Within r2SCAN+DMFT on the frontier bands at 600 K with U = 1.9 eV and J = 0.29 eV, MgRuO$_4$ [P2/c, no. 13] (u: 1.9, j: 0.29, bands: r2scan, kelvin: 600) is found to have an instantaneous m$_{loc}$ along one axis (DMFT, frontier bands) of 1.93 μ_B.